Simulation summary

Pb-substituted Ruddlesden-Popper Sr<sub>5</sub>Ti<sub>4</sub>O<sub>13</sub> (1 Pb on Sr sites per 2 f.u.), stress-free, space group P1, the ideal Ruddlesden-Popper cell's axes a ≤ b, single domain at 0 K and fixed strain
functional: r2SCAN+rVV10 with PBEsol's Born charges and ε∞
remark: this method missed its lab check; the cell is polar, so this may be a frozen ferroelectric's response
a-axis relative permittivity between −1 and +1 MV/cm: 179
change in a-axis polarization from 0 to 1 MV/cm for the field polarity with the smaller response: 15.61 μC/cm²
volumetric energy density on charging to 1 MV cm⁻¹ in the dielectrically stiffer sense along a: 5.51 J/cm³
electric-field-induced polarisation at 1 MV/cm along the softer of the ±a directions: 16.00 μC/cm²
ESD at 1 MV/cm along a (softer bias polarity): 5.63 J/cm³

perovskite-phase SrHfO<sub>3</sub> with C occupying 1 of the Hf sites in 8 formula units, stress-free, space group P1, pseudocubic axes a ≤ b ≤ c, single domain at 0 K and fixed strain
functional: DFT (LDA)
remark: not checked against measurements
ΔD/(ε<sub>0</sub> ΔE) along c between E = ±1 MV/cm: 24.5
induced dipole moment per unit volume at 1 MV/cm along +c or −c, whichever is dielectrically stiffer: 2.04 μC/cm²
volumetric energy density stored at a c-axis bias of 1 MV/cm of the stiffer polarity: 1.01 J/cm³
P(1 MV/cm) − P(0) along c in the softer sense: 2.12 μC/cm²
c-axis energy storage density (ESD) at 1 MV/cm for the softer polarity: 1.06 J/cm³

Ruddlesden-Popper Sr5Ti4O13 with 2 La for Sr and 2 Sc for Ti in 2 formula units, lowest arrangement found, stress-free, space group P-1, the ideal Ruddlesden-Popper cell's axes a ≤ b, single domain at 0 K and fixed strain
functional: r2SCAN+rVV10 with PBEsol's Born charges and ε∞
remark: this method missed its lab check
a-axis relative permittivity between −1 and +1 MV/cm: 96.7
polarization change ΔP along a under an applied field of 1 MV/cm: 8.48 μC/cm²
volumetric energy density on charging to 1 MV cm⁻¹ along a: 3.67 J/cm³

perovskite BaZrO3 with 2 N for O and 1 O vacancy in 8 formula units, lowest arrangement found, stress-free, space group Pm, pseudocubic axes a ≤ b ≤ c, single domain at 0 K and fixed strain
functional: DFT-PBEsol
remark: not checked against measurements; functionals disagree on whether it's polar; the cell is polar, so this may be a frozen ferroelectric's response; its symmetry isn't settled
a-axis relative permittivity between −1 and +1 MV/cm: 53.1
polarization change ΔP along a under an applied field of 1 MV/cm: 4.61 μC/cm²
volumetric energy density on charging to 1 MV cm⁻¹ along a: 1.81 J/cm³

B1 MgO with 6 substitutional Be on the Mg sublattice per 16-formula-unit supercell, constant-strain, single-domain values at 0 K for one stress-free quasirandom P1 structure, pseudocubic axes ordered a ≤ b ≤ c
functional: r2SCAN+rVV10 with PBEsol's Born charges and ε∞
remark: not checked against measurements; the rock-salt cell is probably only metastable; the rock-salt cell is far from its ideal form; r2SCAN+rVV10 misses the rise in permittivity seen in real (Be,Mg)O films
large-signal permittivity along b over ±1 MV/cm: 15.6
induced polarisation along the b axis at 1 MV/cm, in the stiffer sense: 1.28 μC/cm²
energy stored per unit volume in a 1 MV/cm field along the stiffer of the ±b directions: 0.64 J/cm³
b-axis polarization induced by a 1 MV/cm field of the softer polarity: 1.31 μC/cm²
energy storage density at 1 MV/cm along b, in the softer direction: 0.65 J/cm³

(111) superlattice composed of the perovskites SrZrO<sub>3</sub> and BaZrO<sub>3</sub>, alternating slabs of 2 and 2 cation planes, no applied stress, P-1, pseudocubic basis (a ≤ b ≤ c), constant-strain value for one domain at 0 K
functional: DFT-PBEsol
remark: not checked against measurements; its symmetry isn't settled
dielectric constant κ normal to the layers, averaged over the field range ±1 MV/cm: 69.9
out-of-plane polarisation induced by a field of 1 MV/cm: 6.10 μC/cm²
energy stored per unit volume at 1 MV/cm along the layer normal: 3.13 J/cm³

perovskite BaZrO3 with 2 Hf for Zr in 8 formula units, one quasi-random cell, stress-free, space group Cmcm, pseudocubic axes a ≤ b ≤ c, single domain at 0 K and fixed strain
functional: DFT (LDA)
remark: not checked against measurements; its symmetry isn't settled
a-axis relative permittivity between −1 and +1 MV/cm: 46.9
polarization change ΔP along a under an applied field of 1 MV/cm: 4.07 μC/cm²
volumetric energy density on charging to 1 MV cm⁻¹ along a: 2.03 J/cm³

8-formula-unit SrZrO<sub>3</sub> perovskite supercell with 1 Zn substituted for Zr and 2 La for Sr, most stable configuration found, fully relaxed, P1 symmetry, pseudocubic a ≤ b ≤ c, clamped single-domain values at 0 K
functional: r2SCAN+rVV10 with PBEsol's Born charges and ε∞
remark: not checked against measurements; the cell is polar, so this may be a frozen ferroelectric's response
a-axis relative permittivity between −1 and +1 MV/cm: 32.7
change in a-axis polarization from 0 to 1 MV/cm for the field polarity with the smaller response: 2.80 μC/cm²
volumetric energy density on charging to 1 MV cm⁻¹ in the dielectrically stiffer sense along a: 1.39 J/cm³
electric-field-induced polarisation at 1 MV/cm along the softer of the ±a directions: 2.81 μC/cm²
ESD at 1 MV/cm along a (softer bias polarity): 1.40 J/cm³

rock-salt MgO with 4 Y for Mg and 2 Mg vacancies in 16 formula units, lowest arrangement found, stress-free, space group C2, pseudocubic axes a ≤ b ≤ c, single domain at 0 K and fixed strain
functional: DFT-PBEsol
remark: not checked against measurements; r2SCAN+rVV10 misses the rise in permittivity seen in real (Be,Mg)O films
ΔD/(ε<sub>0</sub> ΔE) along c between E = ±1 MV/cm: 28.6
induced dipole moment per unit volume at 1 MV/cm along +c or −c, whichever is dielectrically stiffer: 2.44 μC/cm²
volumetric energy density stored at a c-axis bias of 1 MV/cm of the stiffer polarity: 1.21 J/cm³
P(1 MV/cm) − P(0) along c in the softer sense: 2.44 μC/cm²
c-axis energy storage density (ESD) at 1 MV/cm for the softer polarity: 1.22 J/cm³

TiO<sub>2</sub>:Ga,Cl (rutile, 1 Ga_Ti + 1 Cl_O in 16 f.u.), stress-free monoclinic cell (Cm), most stable ordering examined, axes of the rutile prototype with a ≤ b, constant-strain values for one domain at 0 K
functional: DFT (LDA)
remark: the same calculation in r2SCAN+rVV10 missed its lab check; the rutile cell can't hold a distortion that may lower it; the cell is polar, so this may be a frozen ferroelectric's response; undoped rutile TiO2 comes out much too soft
ΔD/(ε<sub>0</sub> ΔE) along c between E = ±1 MV/cm: 262
induced dipole moment per unit volume at 1 MV/cm along +c or −c, whichever is dielectrically stiffer: 21.09 μC/cm²
volumetric energy density stored at a c-axis bias of 1 MV/cm of the stiffer polarity: 9.07 J/cm³
P(1 MV/cm) − P(0) along c in the softer sense: 25.14 μC/cm²
c-axis energy storage density (ESD) at 1 MV/cm for the softer polarity: 9.93 J/cm³

perovskite-phase BaTiO<sub>3</sub> with Pb occupying 2 of the Ba sites in 8 formula units, single SQS realization, stress-free, space group Cm, pseudocubic a ≤ b ≤ c, single-domain, 0 K, fixed-strain (clamped) response
functional: r2SCAN+rVV10 with PBEsol's Born charges and ε∞
remark: this method missed its lab check; seems to include a switch that may be irreversible; the cell is polar, so this may be a frozen ferroelectric's response
large-signal permittivity along b over ±1 MV/cm: 253
induced polarisation along the b axis at 1 MV/cm, in the stiffer sense: 8.72 μC/cm²
energy stored per unit volume in a 1 MV/cm field along the stiffer of the ±b directions: 3.87 J/cm³
b-axis polarization induced by a 1 MV/cm field of the softer polarity: 35.94 μC/cm²
energy storage density at 1 MV/cm along b, in the softer direction: 7.17 J/cm³

8-formula-unit CaTiO<sub>3</sub> perovskite supercell with 4 Na substituted for Ca and 4 Nb for Ti, constant-strain, single-domain values at 0 K for one stress-free quasirandom P1 structure, pseudocubic axes ordered a ≤ b ≤ c
functional: DFT-PBEsol
remark: the same calculation in r2SCAN+rVV10 missed its lab check; the perovskite cell's tilts and polarity may come from its cation order; seems to include a switch that may be irreversible; the cell is polar, so this may be a frozen ferroelectric's response; r2SCAN+rVV10 overestimates undoped CaTiO3's permittivity
a-axis relative permittivity between −1 and +1 MV/cm: 182
change in a-axis polarization from 0 to 1 MV/cm for the field polarity with the smaller response: 11.82 μC/cm²
volumetric energy density on charging to 1 MV cm⁻¹ in the dielectrically stiffer sense along a: 5.25 J/cm³
electric-field-induced polarisation at 1 MV/cm along the softer of the ±a directions: 20.17 μC/cm²
ESD at 1 MV/cm along a (softer bias polarity): 8.47 J/cm³

anatase-phase TiO<sub>2</sub> with phosphorus substituting for 4 of the titanium atoms and 1 titanium vacancy in 12 formula units, most stable of the configurations tested, unstressed P1 structure, axes as in ideal anatase with a ≤ b, single-domain constant-strain values at 0 K
functional: DFT (LDA)
remark: the same calculation in r2SCAN+rVV10 missed its lab check; the anatase cell is partly reconstructed
large-signal permittivity along b over ±1 MV/cm: 24.6
induced polarisation along the b axis at 1 MV/cm, in the stiffer sense: 2.02 μC/cm²
energy stored per unit volume in a 1 MV/cm field along the stiffer of the ±b directions: 1.00 J/cm³
b-axis polarization induced by a 1 MV/cm field of the softer polarity: 2.16 μC/cm²
energy storage density at 1 MV/cm along b, in the softer direction: 1.09 J/cm³

TiO<sub>2</sub>:Pb,Ta (rutile, 1 Pb_Ti + 2 Ta_Ti in 16 f.u.), most stable of the configurations considered, sp. gr. P1, a ≤ b (ideal rutile axes), single domain at 0 K, cell fixed at its stress-free shape and volume
functional: DFT (LDA)
remark: the same calculation in r2SCAN+rVV10 missed its lab check; the rutile cell can't hold a distortion that may lower it; the cell is polar, so this may be a frozen ferroelectric's response; the gap is narrow, which makes responses unsure; undoped rutile TiO2 comes out much too soft
ΔD/(ε<sub>0</sub> ΔE) along c between E = ±1 MV/cm: 256
induced dipole moment per unit volume at 1 MV/cm along +c or −c, whichever is dielectrically stiffer: 21.18 μC/cm²
volumetric energy density stored at a c-axis bias of 1 MV/cm of the stiffer polarity: 8.87 J/cm³
P(1 MV/cm) − P(0) along c in the softer sense: 24.03 μC/cm²
c-axis energy storage density (ESD) at 1 MV/cm for the softer polarity: 9.49 J/cm³

perovskite BaTiO3 with 1 Bi for Ba and 1 K for Ba in 8 formula units, lowest arrangement found, stress-free, space group P4mm, pseudocubic axes a ≤ b ≤ c, single domain at 0 K and fixed strain
functional: DFT (LDA)
remark: the same calculation in r2SCAN+rVV10 missed its lab check; functionals give different space groups; the cell is polar, so this may be a frozen ferroelectric's response
large-signal permittivity along b over ±1 MV/cm: 157
induced polarisation along the b axis at 1 MV/cm: 13.85 μC/cm²
energy storage density at 1 MV/cm along b: 5.34 J/cm³

rutile TiO2 with 1 Ga for Ti and 1 V for Ti in 16 formula units, lowest arrangement found, stress-free, space group Cm, the ideal rutile cell's axes a ≤ b, single domain at 0 K and fixed strain
functional: DFT (LDA)
remark: the same calculation in r2SCAN+rVV10 missed its lab check; the cell is polar, so this may be a frozen ferroelectric's response; undoped rutile TiO2 comes out much too soft
ΔD/(ε<sub>0</sub> ΔE) along c between E = ±1 MV/cm: 162
induced dipole moment per unit volume at 1 MV/cm along +c or −c, whichever is dielectrically stiffer: 14.04 μC/cm²
volumetric energy density stored at a c-axis bias of 1 MV/cm of the stiffer polarity: 6.71 J/cm³
P(1 MV/cm) − P(0) along c in the softer sense: 14.43 μC/cm²
c-axis energy storage density (ESD) at 1 MV/cm for the softer polarity: 7.06 J/cm³